Simulation summary

Q: What does PBEsol (partly with r2SCAN force constants) + T-matrix and Boltzmann transport give for P on Ga's site in ZnInGaO4 (space group R3m) (ordered model, charge +2, no free-carrier scattering, averaged over directions) (remark: the same calculation in r2SCAN missed its lab check on dopants that give free carriers; the defect's scattering is probably a little low; the real, disordered material conducts heat much less well)?
A: The lattice heat conductivity for 1 × 10¹⁷ defects per cubic centimetre at room temperature is 23.2 W/m-K, the kL (300 K, defect conc. 1e18 cm⁻³) is 23.2 W/m-K, the kL (300 K, defect conc. 1e19 cm⁻³) is 22.8 W/m-K, the lattice heat conductivity for 1 × 10²⁰ defects per cubic centimetre at room temperature is 20.1 W/m-K and the κL at room temperature with 1 × 10²¹ defects/cm³ is 12.7 W/m-K.